First-principles data

At the r²SCAN level, molybdenum at the (11-22)[1-100] symmetric tilt grain boundary in hcp ruthenium (substitutional at the most compressed Ru site, one solute per 0.95 nm²) (remark: this method missed its lab check) shows a segregation energy from substitutional solution in bulk ruthenium (negative when the solute is bound) of -0.04 eV.